DFT results

When a 2D sheet of ordered W0.5Mo0.5SSe (Pmc21, No. 26) (2 layers thick) is calculated with r2SCAN+rVV10, the ionization potential (IP) is 5.43 eV.